Relaxed structures from a DFT study of PCl3 adsorbed on bare monoclinic HfO2(-111)

They can include metastable forms and reference structures, such as a clean host or a free molecule. Learned potentials proposed many of the starting structures, and made any amorphous part.

A slab (Cl3Hf36O72P), relaxed in r2SCAN+rVV10 with the first 36 atoms held:
112
Lattice="11.8704 0 0 -4.9449 11.0328 0 0 0 30" pbc="T T F"
O 7.925 3.174 5
O 2.319 6.852 5
O -3.286 10.529 5
O 10.59 0.415 5.448
O 4.985 4.093 5.448
O -0.62 7.771 5.448
O 4.385 0.5 5.553
O -1.22 4.177 5.553
O 5.045 7.855 5.553
O 8.164 0.628 5.949
Hf 9.442 2.306 5.904
O 2.559 4.306 5.949
Hf 3.837 5.984 5.904
O -3.046 7.983 5.949
Hf -1.768 9.662 5.904
O 1.771 1.988 6.135
O 8.036 5.665 6.135
O 2.431 9.343 6.135
Hf 3.791 2.556 6.16
Hf -1.815 6.234 6.16
Hf 4.451 9.911 6.16
Hf 6.25 0.095 6.445
Hf 0.579 0.316 6.425
Hf 0.645 3.773 6.445
Hf 6.844 3.994 6.425
Hf 6.91 7.45 6.445
Hf 1.239 7.671 6.425
O 5.826 2.099 6.943
O 0.221 5.776 6.943
O 6.486 9.454 6.943
O -0.571 2.208 7.154
O 5.695 5.886 7.154
O 0.089 9.564 7.154
O 8.513 3.061 7.492
O 2.908 6.738 7.492
O -2.697 10.416 7.492
O 3.735 2.887 8.132
O -1.872 6.57 8.132
O 4.391 10.228 8.127
O 6.632 0.184 8.493
O 1.032 3.854 8.5
O 7.295 7.526 8.504
O 0.227 0.261 8.731
O 6.496 3.948 8.733
O 0.886 7.615 8.731
Hf 5.48 2.022 9.033
Hf -0.123 5.703 9.032
Hf 6.158 9.378 9.041
O 4.208 0.433 9.208
O -1.384 4.105 9.208
Hf -0.282 2.235 9.276
Hf 5.968 5.918 9.306
O 4.887 7.78 9.255
Hf 0.379 9.598 9.267
O 9.635 1.679 9.545
Hf 8.542 3.523 9.472
Hf 2.93 7.207 9.494
Hf -2.681 10.878 9.516
O 4.024 5.344 9.551
O -1.558 9.027 9.571
Hf 8.37 0.083 9.731
Hf 2.765 3.747 9.744
Hf -2.835 7.459 9.748
O 1.764 1.826 10.047
O 8.043 5.511 10.05
O 2.428 9.185 10.036
O 7.221 1.93 10.273
O 1.617 5.596 10.282
O -3.985 9.267 10.287
O 4.532 2.908 10.644
O -1.09 6.565 10.639
O 5.184 10.301 10.61
O -0.277 2.664 11.296
O 0.421 10.114 11.256
O 5.979 6.244 11.352
O 8.816 3.579 11.598
O 3.246 7.227 11.625
O -2.432 10.901 11.65
O 8.034 0.016 11.811
O 2.413 3.655 11.826
O -3.19 7.334 11.837
Hf 7.758 5.381 12.218
Hf 7.608 2.004 12.334
Hf 2.002 5.651 12.333
Hf 2.046 9.152 12.331
Hf 1.41 1.743 12.355
Hf -3.611 9.314 12.43
Hf 4.472 3.221 12.617
Hf -1.122 6.897 12.608
O 0.9 7.452 12.599
O 6.26 8.754 12.595
Hf 5.118 10.569 12.583
O 0.208 0.061 12.716
O 6.517 3.806 12.725
O 5.703 1.48 12.808
O 0.101 5.133 12.841
Hf -0.532 10.826 12.85
Hf -1.173 3.443 12.896
Hf 4.968 7.19 12.874
O -1.595 8.927 13.077
O 9.471 1.615 13.211
O 3.879 5.241 13.202
O 3.278 1.677 13.307
O -2.337 5.339 13.31
O 3.896 9.067 13.277
O 0.343 2.586 13.78
O 6.742 6.353 13.813
O 0.993 9.972 13.755
Cl -3.77 8.565 15.017
P 7.029 6.599 15.472
Cl 4.931 7.305 15.525
Cl 7.121 7.308 17.656

A slab (Cl3Hf36O72P), relaxed in r2SCAN+rVV10 with the first 36 atoms held:
112
Lattice="11.8704 0 0 -4.9449 11.0328 0 0 0 30" pbc="T T F"
O 7.925 3.174 5
O 2.319 6.852 5
O -3.286 10.529 5
O 10.59 0.415 5.448
O 4.985 4.093 5.448
O -0.62 7.771 5.448
O 4.385 0.5 5.553
O -1.22 4.177 5.553
O 5.045 7.855 5.553
O 8.164 0.628 5.949
Hf 9.442 2.306 5.904
O 2.559 4.306 5.949
Hf 3.837 5.984 5.904
O -3.046 7.983 5.949
Hf -1.768 9.662 5.904
O 1.771 1.988 6.135
O 8.036 5.665 6.135
O 2.431 9.343 6.135
Hf 3.791 2.556 6.16
Hf -1.815 6.234 6.16
Hf 4.451 9.911 6.16
Hf 6.25 0.095 6.445
Hf 0.579 0.316 6.425
Hf 0.645 3.773 6.445
Hf 6.844 3.994 6.425
Hf 6.91 7.45 6.445
Hf 1.239 7.671 6.425
O 5.826 2.099 6.943
O 0.221 5.776 6.943
O 6.486 9.454 6.943
O -0.571 2.208 7.154
O 5.695 5.886 7.154
O 0.089 9.564 7.154
O 8.513 3.061 7.492
O 2.908 6.738 7.492
O -2.697 10.416 7.492
O 3.738 2.896 8.13
O -1.865 6.567 8.128
O 4.397 10.261 8.131
O 6.642 0.183 8.5
O 1.032 3.859 8.501
O 7.295 7.537 8.493
O 0.227 0.272 8.738
O 6.487 3.939 8.732
O 0.888 7.618 8.734
Hf 5.487 2.021 9.032
Hf -0.114 5.703 9.033
Hf 6.133 9.392 9.048
O 4.216 0.429 9.185
O -1.393 4.11 9.199
O 4.869 7.786 9.178
Hf -0.298 2.251 9.301
Hf 5.982 5.926 9.267
Hf 0.383 9.599 9.276
Hf 8.535 3.542 9.492
Hf 2.935 7.221 9.503
Hf -2.665 10.876 9.476
O 9.643 1.681 9.595
O 4.042 5.35 9.578
O -1.559 9.023 9.568
Hf 2.776 3.772 9.733
Hf -2.838 7.433 9.73
Hf 8.388 0.067 9.764
O 1.774 1.833 10.033
O 8.022 5.519 10.027
O 2.424 9.192 10.043
O 7.223 1.924 10.28
O 1.617 5.595 10.281
O -3.975 9.271 10.254
O 4.507 2.875 10.646
O -1.084 6.56 10.645
O 5.156 10.221 10.657
O -0.231 2.752 11.321
O 6.004 6.436 11.268
O 0.407 10.083 11.283
O 8.831 3.602 11.621
O 3.217 7.243 11.62
O -2.351 10.938 11.597
O 2.42 3.67 11.825
O -3.183 7.371 11.808
O 3.075 11.031 11.855
Hf 1.482 1.714 12.196
Hf 7.587 2.01 12.317
Hf 7.648 5.487 12.325
Hf 1.997 5.673 12.335
Hf 2.087 9.133 12.348
Hf -3.611 9.357 12.305
O 0.223 0.127 12.384
Hf 4.455 3.229 12.618
O 6.468 3.802 12.578
Hf -1.137 6.918 12.61
O 0.877 7.454 12.621
Hf 5.134 10.612 12.694
O 6.377 8.839 12.84
O 5.689 1.484 12.868
Hf -1.295 3.523 12.88
O 0.1 5.108 12.887
Hf 5.073 7.178 12.872
Hf -0.511 10.817 12.884
O 9.469 1.642 13.126
O 3.864 5.269 13.209
O -1.73 8.957 13.194
O 3.243 1.677 13.308
O -2.353 5.398 13.269
O 3.936 9.026 13.321
O 0.31 2.39 13.824
O 6.58 6.28 13.761
O 0.996 9.938 13.772
Cl 11.013 0.057 15.216
P 0.243 2.029 15.52
Cl -1.437 3.468 15.529
Cl -0.23 1.746 17.738

A slab (Cl3Hf36O72P), relaxed in r2SCAN+rVV10 with the first 36 atoms held:
112
Lattice="11.8704 0 0 -4.9449 11.0328 0 0 0 30" pbc="T T F"
O 7.925 3.174 5
O 2.319 6.852 5
O -3.286 10.529 5
O 10.59 0.415 5.448
O 4.985 4.093 5.448
O -0.62 7.771 5.448
O 4.385 0.5 5.553
O -1.22 4.177 5.553
O 5.045 7.855 5.553
O 8.164 0.628 5.949
Hf 9.442 2.306 5.904
O 2.559 4.306 5.949
Hf 3.837 5.984 5.904
O -3.046 7.983 5.949
Hf -1.768 9.662 5.904
O 1.771 1.988 6.135
O 8.036 5.665 6.135
O 2.431 9.343 6.135
Hf 3.791 2.556 6.16
Hf -1.815 6.234 6.16
Hf 4.451 9.911 6.16
Hf 6.25 0.095 6.445
Hf 0.579 0.316 6.425
Hf 0.645 3.773 6.445
Hf 6.844 3.994 6.425
Hf 6.91 7.45 6.445
Hf 1.239 7.671 6.425
O 5.826 2.099 6.943
O 0.221 5.776 6.943
O 6.486 9.454 6.943
O -0.571 2.208 7.154
O 5.695 5.886 7.154
O 0.089 9.564 7.154
O 8.513 3.061 7.492
O 2.908 6.738 7.492
O -2.697 10.416 7.492
O 3.738 2.896 8.131
O -1.867 6.579 8.131
O 4.398 10.255 8.126
O 6.636 0.183 8.495
O 1.034 3.86 8.496
O 7.3 7.536 8.497
O 0.227 0.263 8.736
O 6.492 3.943 8.733
O 0.885 7.618 8.733
Hf 5.486 2.023 9.032
Hf -0.12 5.702 9.031
Hf 6.148 9.38 9.038
O 4.211 0.432 9.194
O -1.394 4.11 9.178
O 4.874 7.782 9.183
Hf -0.286 2.242 9.273
Hf 5.98 5.92 9.274
Hf 0.374 9.597 9.271
Hf 8.54 3.545 9.498
Hf 2.936 7.218 9.498
Hf -2.674 10.888 9.504
O 9.649 1.674 9.593
O 4.04 5.348 9.581
O -1.563 9.027 9.584
Hf 8.376 0.076 9.737
Hf 2.768 3.758 9.739
Hf -2.841 7.438 9.746
O 1.764 1.837 10.045
O 8.028 5.521 10.047
O 2.422 9.194 10.039
O 7.223 1.925 10.274
O 1.616 5.597 10.278
O -3.986 9.272 10.285
O 4.516 2.882 10.645
O -1.093 6.553 10.647
O 5.151 10.213 10.629
O -0.239 2.782 11.269
O 6.009 6.413 11.282
O 0.417 10.102 11.273
O 8.831 3.58 11.618
O 3.228 7.248 11.614
O -2.374 10.925 11.635
O 8.034 0.015 11.831
O 2.433 3.686 11.832
O -3.179 7.371 11.841
Hf 1.417 1.789 12.323
Hf 7.609 2.02 12.322
Hf 7.681 5.474 12.348
Hf 2.01 5.687 12.328
Hf 2.076 9.143 12.337
Hf -3.591 9.369 12.355
O 0.187 0.138 12.47
Hf 4.465 3.229 12.614
O 6.484 3.805 12.627
Hf -1.131 6.906 12.613
O 0.886 7.473 12.613
Hf 5.108 10.602 12.613
O 5.702 1.489 12.846
O 6.354 8.845 12.846
Hf -1.182 3.484 12.865
O 0.109 5.155 12.877
Hf 5.077 7.159 12.87
Hf -0.513 10.836 12.863
O 9.464 1.623 13.228
O 3.871 5.287 13.229
O -1.677 8.94 13.189
O 3.27 1.692 13.323
O -2.331 5.368 13.326
O 3.921 9.038 13.318
O 0.309 2.553 13.77
O 6.598 6.291 13.776
O 1.001 9.962 13.77
Cl -3.685 10.002 15.244
P 6.143 10.416 15.336
Cl 5.493 8.777 16.341
Cl 11.041 0.819 16.756

A slab (Cl3Hf36O72P), relaxed in r2SCAN+rVV10 with the first 36 atoms held:
112
Lattice="11.8704 0 0 -4.9449 11.0328 0 0 0 30" pbc="T T F"
O 7.925 3.174 5
O 2.319 6.852 5
O -3.286 10.529 5
O 10.59 0.415 5.448
O 4.985 4.093 5.448
O -0.62 7.771 5.448
O 4.385 0.5 5.553
O -1.22 4.177 5.553
O 5.045 7.855 5.553
O 8.164 0.628 5.949
Hf 9.442 2.306 5.904
O 2.559 4.306 5.949
Hf 3.837 5.984 5.904
O -3.046 7.983 5.949
Hf -1.768 9.662 5.904
O 1.771 1.988 6.135
O 8.036 5.665 6.135
O 2.431 9.343 6.135
Hf 3.791 2.556 6.16
Hf -1.815 6.234 6.16
Hf 4.451 9.911 6.16
Hf 6.25 0.095 6.445
Hf 0.579 0.316 6.425
Hf 0.645 3.773 6.445
Hf 6.844 3.994 6.425
Hf 6.91 7.45 6.445
Hf 1.239 7.671 6.425
O 5.826 2.099 6.943
O 0.221 5.776 6.943
O 6.486 9.454 6.943
O -0.571 2.208 7.154
O 5.695 5.886 7.154
O 0.089 9.564 7.154
O 8.513 3.061 7.492
O 2.908 6.738 7.492
O -2.697 10.416 7.492
O 3.737 2.896 8.131
O -1.867 6.57 8.131
O 4.396 10.254 8.131
O 6.637 0.184 8.498
O 1.032 3.86 8.496
O 7.298 7.534 8.495
O 0.226 0.263 8.734
O 6.492 3.94 8.735
O 0.887 7.619 8.733
Hf 5.486 2.027 9.043
Hf -0.119 5.698 9.032
Hf 6.145 9.379 9.029
O 4.215 0.429 9.198
O -1.395 4.109 9.194
O 4.874 7.787 9.189
Hf -0.285 2.242 9.269
Hf 5.979 5.917 9.274
Hf 0.373 9.596 9.272
Hf 8.536 3.532 9.505
Hf 2.934 7.221 9.496
Hf -2.67 10.892 9.497
O 9.647 1.671 9.582
O 4.039 5.354 9.581
O -1.568 9.021 9.572
Hf 8.368 0.084 9.746
Hf 2.774 3.754 9.746
Hf -2.838 7.43 9.74
O 1.766 1.837 10.043
O 8.028 5.512 10.047
O 2.423 9.2 10.042
O 7.221 1.916 10.292
O 1.617 5.599 10.276
O -3.992 9.269 10.275
O 4.51 2.888 10.645
O -1.088 6.559 10.645
O 5.171 10.234 10.641
O -0.24 2.752 11.267
O 6.011 6.415 11.278
O 0.397 10.063 11.283
O 8.825 3.564 11.632
O 3.216 7.265 11.614
O -2.379 10.908 11.608
O 8.029 0.008 11.844
O 2.434 3.691 11.841
O -3.174 7.357 11.831
Hf 1.411 1.785 12.334
Hf 7.673 5.458 12.343
Hf 2.001 5.699 12.324
Hf 2.08 9.142 12.342
Hf -3.6 9.355 12.325
Hf 7.62 2.005 12.364
O 0.228 0.113 12.614
Hf 4.448 3.239 12.639
O 6.477 3.788 12.586
Hf -1.142 6.9 12.615
O 0.876 7.479 12.636
Hf 5.136 10.579 12.606
O 5.665 1.472 12.806
O 0.096 5.165 12.844
O 6.366 8.831 12.85
Hf -1.174 3.479 12.857
Hf 5.076 7.156 12.868
Hf -0.549 10.814 12.86
O 9.558 1.591 13.162
O 3.858 5.316 13.221
O -1.74 8.958 13.235
O 3.25 1.664 13.305
O -2.336 5.362 13.323
O 3.933 9.043 13.329
O 0.341 2.607 13.765
O 6.584 6.265 13.773
O 0.994 9.958 13.777
Cl 7.514 1.497 15.234
P 5.456 1.298 15.537
Cl 4.954 3.336 15.456
Cl 5.474 1.031 17.569

A slab (Cl3Hf36O72P), relaxed in r2SCAN+rVV10 with the first 36 atoms held:
112
Lattice="11.8704 0 0 -4.9449 11.0328 0 0 0 30" pbc="T T F"
O 7.925 3.174 5
O 2.319 6.852 5
O -3.286 10.529 5
O 10.59 0.415 5.448
O 4.985 4.093 5.448
O -0.62 7.771 5.448
O 4.385 0.5 5.553
O -1.22 4.177 5.553
O 5.045 7.855 5.553
O 8.164 0.628 5.949
Hf 9.442 2.306 5.904
O 2.559 4.306 5.949
Hf 3.837 5.984 5.904
O -3.046 7.983 5.949
Hf -1.768 9.662 5.904
O 1.771 1.988 6.135
O 8.036 5.665 6.135
O 2.431 9.343 6.135
Hf 3.791 2.556 6.16
Hf -1.815 6.234 6.16
Hf 4.451 9.911 6.16
Hf 6.25 0.095 6.445
Hf 0.579 0.316 6.425
Hf 0.645 3.773 6.445
Hf 6.844 3.994 6.425
Hf 6.91 7.45 6.445
Hf 1.239 7.671 6.425
O 5.826 2.099 6.943
O 0.221 5.776 6.943
O 6.486 9.454 6.943
O -0.571 2.208 7.154
O 5.695 5.886 7.154
O 0.089 9.564 7.154
O 8.513 3.061 7.492
O 2.908 6.738 7.492
O -2.697 10.416 7.492
O 3.731 2.891 8.132
O -1.863 6.588 8.128
O 4.396 10.247 8.126
O 6.637 0.176 8.5
O 1.036 3.862 8.498
O 7.301 7.54 8.499
O 0.225 0.266 8.725
O 6.492 3.947 8.737
O 0.886 7.628 8.738
Hf 5.487 2.032 9.022
Hf 6.145 9.373 9.026
Hf -0.111 5.707 9.05
O 4.218 0.425 9.201
O -1.393 4.11 9.166
O 4.873 7.783 9.192
Hf -0.283 2.252 9.265
Hf 5.984 5.932 9.299
Hf 0.362 9.604 9.302
Hf 8.54 3.552 9.5
Hf 2.932 7.173 9.478
Hf -2.678 10.905 9.482
O 9.647 1.677 9.573
O 4.047 5.342 9.564
O -1.562 9.034 9.607
Hf 8.384 0.105 9.719
Hf -2.829 7.421 9.748
Hf 2.754 3.771 9.762
O 1.753 1.844 10.034
O 8.025 5.521 10.047
O 2.44 9.177 10.039
O 7.221 1.925 10.271
O 1.632 5.605 10.284
O -3.985 9.287 10.273
O 4.51 2.863 10.634
O -1.13 6.516 10.639
O 5.18 10.248 10.624
O -0.264 2.768 11.266
O 6.024 6.436 11.307
O 0.449 10.109 11.348
O 8.841 3.563 11.608
O 3.265 7.265 11.607
O -2.356 10.962 11.599
O 2.393 3.697 11.839
O 3.082 11.026 11.8
O -3.171 7.365 11.85
Hf 2.202 9.034 12.16
Hf 1.389 1.837 12.331
Hf 7.621 1.985 12.326
O 0.841 7.525 12.329
Hf -3.623 9.362 12.307
Hf 7.673 5.464 12.353
Hf 2.045 5.708 12.435
O 0.235 0.135 12.562
Hf 4.506 3.204 12.587
O 6.519 3.747 12.627
Hf -1.127 6.923 12.631
Hf 5.148 10.616 12.586
Hf -0.669 10.881 12.83
O 5.741 1.373 12.923
Hf -1.193 3.521 12.859
O 0.113 5.189 12.85
O 6.376 8.846 12.89
O 4.073 5.157 12.968
Hf 5.068 7.132 12.957
O -1.719 9.028 13.131
O 9.478 1.597 13.209
O 3.261 1.686 13.278
O -2.333 5.353 13.312
O 3.953 9.112 13.252
O 0.31 2.616 13.765
O 6.618 6.268 13.8
O 1.018 9.697 13.915
Cl 2.712 6.859 14.692
Cl -0.489 7.496 15.347
P 0.776 9.27 15.392
Cl -0.833 10.727 15.663
